{"formula": "α-cristobalite SiO2(101) with 4.9 single silanols per nm²", "case": "reaction O-SiMe2(NMe2)* + H → O-SiMe2(NMeCH2)* + H2 (hydrogen abstraction by a radical; following O-H* + SiMe2(NMe2)2 → O-SiMe2(NMe2)* + HNMe2; the grafted Si is bonded to one O of the surface), 1.63 nm² cell", "xc": "transition-state theory on HSE06-D3(BJ)//r2SCAN+rVV10", "remark": "not checked against measurements", "log rate (base 10, s⁻¹ per free site) with the gas at 1 Torr as the initial state, at 100 °C": 4.1, "log rate (base 10, s⁻¹ per free site) with the gas at 1 Torr as the initial state, at 200 °C": 4.4, "log rate (base 10, s⁻¹ per free site) with the gas at 1 Torr as the initial state, at 300 °C": 4.5, "log rate (base 10, s⁻¹ per free site) with the gas at 1 Torr as the initial state, at 400 °C": 4.7}
{"formula": "otherwise H-covered Si(001)-2×1 with rebonded SB steps", "case": "reaction GeH3SiH3(g) → GeH3* + SiH3* (dissociative adsorption) at two neighbouring rebonded atoms at a step's foot (bare Si and bare Si), 4.73 nm² cell", "xc": "transition-state theory on r2SCAN+rVV10", "remark": "this method missed its lab check on barriers", "log rate (base 10, s⁻¹ per free site) with the gas at 1 Torr as the initial state, at 400 °C": 2.8, "log rate (base 10, s⁻¹ per free site) with the gas at 1 Torr as the initial state, at 600 °C": 2.5, "log rate (base 10, s⁻¹ per free site) with the gas at 1 Torr as the initial state, at 800 °C": 2.3, "log rate (base 10, s⁻¹ per free site) with the gas at 1 Torr as the initial state, at 1000 °C": 2.2, "log10[k(400 °C)/s⁻¹], starting from the adsorbed state": 10.9, "log10[k(600 °C)/s⁻¹], starting from the adsorbed state": 11.2}